Crystal  Case  Functional  Remark  Result
reaction Al(CH3)3(g) + 1/4 [CuCl]4(g) → Cu(s) + Al(CH3)2Cl(g) + CH3(g)  -  ωB97M(2) with measured sublimation enthalpies  the same calculation in ωB97M-V missed its lab check  change in enthalpy on reaction, ΔH, at 298 K 0.76 eV
baddeleyite (ZrO₂)  native oxygen interstitial complexed with titanium incorporated on the zirconium sublattice (Oᵢ–Ti_Zr), charge -1, spin 1/2, about C1 symmetry, nucleus: Zr with 7 O at 2.06 to 2.28 Å, 3.2 Å from the atom with the most spin  HSE06  this charge is never the stable one; the isotropic part is numerically unsure by about 3 MHz; the isotropic part lacks core polarization  ⁹¹Zr hyperfine interaction tensor eigenvalue closest to zero 6.19 MHz; zirconium-91 principal hyperfine coupling (intermediate in magnitude) 6.40 MHz; ⁹¹Zr principal hyperfine coupling constant of largest magnitude 7.04 MHz
amorphous In-Ga oxide (In:Ga = 1:2)  O atom (bonded to 1 In and 2 Ga at 1.83 to 2.12 Å) (the higher in coupling of 2 such), defect-free, quenched sample 8  r2SCAN with semicore states  such values missed their lab check; a learned potential made the glass  ¹⁷O quadrupole coupling constant (C_Q) 6.25 MHz
the reaction Rh(C2H4)2* → Rh(C2H4)* + C2H4* on Al/Rh-terminated RhAl(110) precovered with 4.0 Al(CH3) per nm²  1.01 nm² cell  harmonic transition-state theory on optB88-vdW//rev-vdW-DF2  the same calculation in rev-vdW-DF2 missed its lab check on clean surfaces' barriers; an adsorbed state may be short-lived  log10(k_f/s⁻¹) at 200 °C 8.7; log10(k_f/s⁻¹) at 300 °C 9.7; log10(k_f/s⁻¹) at 400 °C 10.5
subsurface C interstitial in Si-terminated RhSi(011) with the MnP structure  axis convention b < a < c, θ(C) = 1.3 nm⁻², preferred site 0–2.15 Å deep  BEEF-vdW on rescaled rev-vdW-DF2 geometries  the same calculation in rev-vdW-DF2 missed its lab check on pure metals  energy change on absorbing C from CH₄(g) and releasing 2 H₂(g) (negative if energetically favourable) 3.91 eV; energy relative to adsorbed C 1.00 eV
HfO₂:Al,Si (antipolar Pbca, Al = 12.5% of cations, Si = 6.25% of cations, compensating V_O = 3.12% of O sites)  fully relaxed, single Hf₂₆Al₄Si₂O₆₂ SQS  r2SCAN  not checked against measurements  shortest lattice parameter of the pseudocubic cell 4.955 Å; intermediate pseudocubic lattice parameter 5.026 Å; longest cell edge in the pseudocubic setting 5.156 Å
adsorbate-free Pd (111) facet  Cl atom (in Cl3Ti; bonded to Ti, and to Pd of the surface; one of 3 alike) of the adsorbed product of the step TiCl4 → TiCl3* + Cl*, adsorption density 0.95 nm⁻²  r2SCAN+rVV10  the product may have lower forms  d(Cl–Ti) 2.29 Å; Cl–Pd bond length to the surface 2.65 Å; z coordinate relative to the highest non-hydrogen atom of the slab without adsorbate 2.6 Å
amorphous In-Zn oxide (In:Zn = 5:1)  In atom (bonded to 6 O; 3.77 Å from the defect) (the higher in shift of 2 such) at an O vacancy holding two H (charge 0; as two H on metals; the missing O was bonded to 2 In and 1 Zn; nearest metals Zn at 2.0 Å, In at 2.2 Å, In at 2.5 Å, Zn at 2.7 Å and In at 3.5 Å)  r2SCAN  not checked against measurements; a learned potential made the glass; includes a lasting rearrangement of the glass; with the core hole its sign may differ  In 1s XPS binding energy shift (initial-state approximation) referenced to the mean of all In sites in the defect-free film -0.14 eV; initial-state chemical shift of the In 1s XPS binding energy from the same atom's defect-free value -0.20 eV
a-InGaZnO (In:Ga:Zn = 2:3:1)  O atom (neighbours Ga at 1.86 Å (which has 4 O), Ga at 1.91 Å (4 O), In at 2.11 Å (5 O); 3.36 Å from the defect) at an O vacancy holding one H (charge +1; as H on metal; the missing O was bonded to 1 In and 2 Ga; nearest metals Ga at 1.8 Å, In at 1.9 Å, Ga at 2.8 Å, Ga at 3.3 Å and Ga at 3.4 Å)  r2SCAN ΔSCF  not checked against measurements; a learned potential made the glass; without the cell's charged background, about 0.2 eV higher per unit of positive charge  O 1s binding energy relative to the average for oxygen in the defect-free film 0.24 eV
Cl diffusion along the coherent interface of Ir(111) with Ru(0001)  surface cell ratio 1:1, misorientation 0°, Ru strain ε1 = 0.5%, ε2 = 0.5%  PBEsol  the same calculation in r2SCAN missed its lab check; an idealized interface; the defect probably lies lower away from the interface  migration energy of the Cl interstitial or interstitialcy along [-101] 1.07 eV; migration energy of the Cl interstitial or interstitialcy along [1-21] 1.07 eV
interstitial O close to the interfaces between SiO₂ and both polar basal faces of 4H-SiC (model 3)  0.7 Å into the amorphous SiO2 from interface 1, the Si face, (0001), of 4H-SiC against SiO2, bonded to 1 C + 1 Si at charge +2, bonded to 2 Si at charge -2  HISS  one site in one model; the same calculation in HSE06 missed its lab check  thermodynamic transition level ε(+2/0) relative to the 4H-SiC valence band maximum 0.75 eV
β-Si3N4(10-10) with 4.5 NH2 and 4.5 NH per nm²  adsorbed atomic O, coverage 0.76 per nm²  r2SCAN on r2SCAN+rVV10 geometries  at best metastable, as a reacted form is lower; a bond of the surface opens  vacuum-level shift upon adsorption (vs. the adsorbate-free surface) -0.07 eV